theta-Al$_{2}$O$_{3}$ (C2/m), (001) biaxial strain, ε = -2%; DFT-HSE06; calculated smallest direct gap: 7.174 eV [lab value: unstrained Al2O3 (α, R-3c): band gap 8.7 eV (single crystal)]
KAgPtF6 (P312); DFT-PBEsol; elastic constant C33: 18.23 GPa; elastic constant C44: 9.48 GPa; Poisson's ratio (Hill average): 0.340; longitudinal speed of sound in a polycrystal: 2.666 km/s; transverse speed of sound in a polycrystal: 1.312 km/s; elastic Debye temperature: 167.9 K
orthorhombic CdMgTe$_{2}$ (Pmm2); DFT-HSE06; energy of formation: -0.8 eV per atom
tetragonal WPt$_{2}$Ni (I4/mmm), in the unit cell of WRu$_{2}$Ni; AM05; net moment: 0.0 μB per atom
rhombohedral Mg$_{2}$CdZnO$_{4}$ (R3m); DFT-PBEsol; hole mass (harmonic mean over directions): 1.122 m_e; shear modulus (Hill average): 77.42 GPa; Young's modulus (Hill average): 199.9 GPa; elastic constant C11: 266.6 GPa; elastic constant C12: 104.5 GPa
tetragonal SrCuSn$_{3}$ (I4mm); DFT-HSE06; volume: 26 Å³ per atom
rhombohedral KAgF$_{2}$ (R-3m); DFT-HSE06; calculated band gap: 4.1 eV
trigonal Ge$_{2}$As$_{2}$Te$_{5}$ (P-3m1), -2.25% axial strain along [11-20] at fixed cross-section; DFT (LDA); calculated band gap: 0.0 eV
trigonal AlAsSiSe (P3m1), -1% axial strain in the [11-20] direction; optB88-vdW; energy relative to the unstrained cell: 0.779 meV/atom; uniaxial stress, positive in tension: -1.037 GPa
Ag2HgSSe3Sn (Cm); DFT-r2SCAN; shear modulus (Hill average): 12.88 GPa; Young's modulus (Hill average): 35.48 GPa; Poisson's ratio (Hill average): 0.377; longitudinal speed of sound in a polycrystal: 3.264 km/s; transverse speed of sound in a polycrystal: 1.450 km/s; elastic Debye temperature: 161.9 K
CaNiN (P42/mmc); DFT-r2SCAN; energy of formation: -0.8 eV per atom
hexagonal NbPdGe (P6$_{3}$/mmc); mBEEF; volume: 15 Å³ per atom
rhombohedral Ra$_{2}$AsI (R-3m); DFT-r2SCAN (remark: doubtful); hole mass (harmonic mean over directions): 1.426 m_e
PdPtSn2 (Pmn21); DFT-r2SCAN; calculated band gap: 0.0 eV
tetragonal Zn$_{3}$S$_{2}$Se (I-4m2); DFT (LDA); calculated band gap: 1.5 eV
rhombohedral Al$_{2}$AsSb (R3m); r2SCAN+D3(BJ) (remark: doubtful: it includes the strain energy of another functional's geometry); energy of formation: -0.4 eV per atom